With r2SCAN+rVV10, we obtain for cation-deficient wurtzite Al0.83Sc0.17N with 4.17% of cation sites vacant to compensate O on 12.5% of anion sites (zero pressure, one Al38Sc8N42O6 SQS, single-domain state) (remark: not checked against measurements) an elastic constant C11 of 320 GPa, an elastic constant C12 of 135 GPa, an elastic constant C13 of 122 GPa, an elastic constant C33 of 250 GPa and an elastic constant C44 of 102 GPa.
With r2SCAN+rVV10, we obtain for polar orthorhombic (Pca21) Hf0.5Zr0.5O2 with Ca on 3.12% of the cation sites and compensating vacancies on 1.56% of the O sites ((111) film, 0% biaxial strain, Zr16Hf15CaO63 SQS cell, single domain, axis 1 = long axis, axis 3 ∥ P (fluorite reference)) (remark: not checked against measurements) an elastic constant C11 of 378 GPa, an elastic constant C22 of 389 GPa, an elastic constant C33 of 384 GPa, an elastic constant C23 of 128 GPa, an elastic constant C13 of 118 GPa and an elastic constant C12 of 150 GPa.
With r2SCAN, we obtain for ZrO2 (Pca2₁) doped with Ce at 12.5% of the cation sublattice (at zero stress, single quasirandom Zr28Ce4O64 supercell without domain walls, tensor axes: 1 long axis, 3 along P (P = 0 in fluorite)) (remark: not checked against measurements) an elastic constant C11 of 326 GPa, an elastic constant C22 of 375 GPa, an elastic constant C33 of 371 GPa, an elastic constant C23 of 132 GPa, an elastic constant C13 of 107 GPa and an elastic constant C12 of 132 GPa.
Calculations on wurtzite GaN with B on 4.17% of the cation sites ((0001) film at +2% biaxial strain, one quasi-random Ga46B2N48 cell, single domain) with r2SCAN+rVV10 (remark: not checked against measurements) yield an elastic constant C11 of 336 GPa, an elastic constant C12 of 107 GPa, an elastic constant C13 of 92 GPa, an elastic constant C33 of 374 GPa and an elastic constant C44 of 103 GPa.
With LDA, we obtain for wurtzite AlN with 12.5% Be and 12.5% Zr on the cation sublattice (zero pressure, one Al36Be6Zr6N48 SQS, single-domain state) (remark: not checked against measurements; linear only in small strains) an elastic constant C11 of 336 GPa, an elastic constant C12 of 150 GPa, an elastic constant C13 of 131 GPa, an elastic constant C33 of 277 GPa and an elastic constant C44 of 104 GPa.
Calculations on wurtzite AlN with 16.7% Mg and 8.33% Ta on the cation sublattice ((0001) film, ε_xx = ε_yy = 0%, single SQS cell (Al36Mg8Ta4N48), single ferroelectric domain) with PBEsol (remark: not checked against measurements) yield an elastic constant C11 of 316 GPa, an elastic constant C12 of 130 GPa, an elastic constant C13 of 111 GPa, an elastic constant C33 of 260 GPa and an elastic constant C44 of 95 GPa.
With PBEsol, we obtain for O-deficient orthorhombic Pca2_1 ZrO2 with uncompensated vacancies on 1.56% of the O sites ((001) thin film biaxially strained by -2%, Zr32O63 simulation cell, single-domain state, x_1 along the long axis, x_3 along P measured from fluorite) (remark: not checked against measurements) an elastic constant C11 of 425 GPa, an elastic constant C22 of 373 GPa, an elastic constant C33 of 377 GPa, an elastic constant C23 of 140 GPa, an elastic constant C13 of 137 GPa and an elastic constant C12 of 194 GPa.
With LDA, we obtain for wurtzite AlN with 16.7% Sc on the cation sublattice ((0001) film, ε_xx = ε_yy = -2%, single SQS cell (Al40Sc8N48), single ferroelectric domain) (remark: not checked against measurements) an elastic constant C11 of 370 GPa, an elastic constant C12 of 172 GPa, an elastic constant C13 of 136 GPa, an elastic constant C33 of 329 GPa and an elastic constant C44 of 93 GPa.
With r2SCAN+rVV10, we obtain for polar orthorhombic (Pca21) HfO2 with Ti on 25% of the cation sites (stress-free, one quasi-random Hf24Ti8O64 cell, single domain, axis 1 the long one and 3 along the polarization as counted from fluorite) (remark: not checked against measurements) an elastic constant C11 of 268 GPa, an elastic constant C22 of 387 GPa, an elastic constant C33 of 383 GPa, an elastic constant C23 of 113 GPa, an elastic constant C13 of 58 GPa and an elastic constant C12 of 90 GPa.
With r2SCAN+rVV10, we obtain for polar orthorhombic (Pca21) HfO2 with Gd on 6.25% of the cation sites and compensating vacancies on 1.56% of the O sites ((111) film at -2% biaxial strain, one quasi-random Hf30Gd2O63 cell, single domain, axis 1 the long one and 3 along the polarization as counted from fluorite) (remark: not checked against measurements) an elastic constant C11 of 427 GPa, an elastic constant C22 of 407 GPa, an elastic constant C33 of 396 GPa, an elastic constant C23 of 140 GPa, an elastic constant C13 of 142 GPa and an elastic constant C12 of 179 GPa.
Calculations on polar orthorhombic (Pca21) HfO2 with Y on 6.25% of the cation sites and compensating vacancies on 1.56% of the O sites ((001) film, +1% biaxial strain, Hf30Y2O63 SQS cell, single domain, axis 1 = long axis, axis 3 ∥ P (fluorite reference)) with PBEsol (remark: not checked against measurements) yield an elastic constant C11 of 324 GPa, an elastic constant C22 of 370 GPa, an elastic constant C33 of 360 GPa, an elastic constant C23 of 118 GPa, an elastic constant C13 of 100 GPa and an elastic constant C12 of 120 GPa.
Calculations on wurtzite Al0.83Sc0.17N with In on 8.33% of the cation sites (stress-free, one quasi-random Al36Sc8In4N48 cell, single domain) with PBEsol (remark: not checked against measurements) yield an elastic constant C11 of 312 GPa, an elastic constant C12 of 139 GPa, an elastic constant C13 of 120 GPa, an elastic constant C33 of 262 GPa and an elastic constant C44 of 92 GPa.